First-principles data

1. HfZrO4 in Cmmm, Gd on Zr's site: r2SCAN shortest Gd–O separation, defect charge 0 2.20 Å, displacement of Gd from the lattice site in charge state 0 0.14 Å